DFT results

At the PBE0-D3(BJ) level, the gas-phase reaction WF6 → WF5 + F shows a reaction enthalpy at 298 K of 481.4 kJ/mol and a reaction entropy at 298 K and 1 bar of 179 J/(mol K).